Computed values

Within PBEsol ΔSCF on r²SCAN+rVV10 geometries, a Si atom (bonded to 3 O and C, and to N of the surface) of intact adsorbed Si(nPr)(OMe)3 on clean (100) surface of TiN (surface coverage 0.56 nm⁻²) (remark: not checked against measurements; the hole is probably overscreened in this small cell) is found to have a core-level Si 2p3/2 binding-energy shift (relative to Si bonded to 3 O and C in gaseous Si(nPr)(OMe)3, after adding the adsorbate-free surface's work function) of -1.71 eV.